DFT results

## amorphous InGaZnO_x (In/Ga/Zn molar ratio 4/1/1), In atom (bonded to 6 O; 3.94 Å from the defect) at an O vacancy holding two H (charge +2; as one H on metal and a hydroxyl; the missing O was bonded to 3 In and 1 Zn; nearest metals Zn at 1.9 Å, In at 2.1 Å, In at 2.2 Å, In at 2.4 Å and In at 3.6 Å)
HSE06 on r2SCAN geometries results
remark: such values missed their lab check, which had only other elements; a learned potential made the glass
¹¹⁵In nuclear quadrupole coupling constant (C_Q): 155 MHz

## a-InGaZnO4 (cooling rate 3 K/ps), In atom (with a share of the trapped electrons; neighbours O at 2.13, 2.21, 2.24, 2.27 and 2.47 Å; nearest metal In at 2.84 Å; 5.51 Å from the defect) at an O vacancy holding one H (charge -1; as H on metal; the missing O was bonded to 1 In, 1 Ga and 2 Zn; nearest metals Zn at 1.6 Å, Zn at 1.9 Å, Ga at 2.2 Å, In at 2.6 Å and Ga at 3.0 Å)
LAK on r2SCAN geometries results
remark: such values missed their lab check, which had only other elements; a learned potential made the glass; metals trap two of the electrons, and in HSE06 such forms are almost never as stable as charge +1; the sign means little, as η is near 1
¹¹⁵In nuclear quadrupole coupling constant (C_Q): 249 MHz
quadrupole asymmetry parameter η: 0.96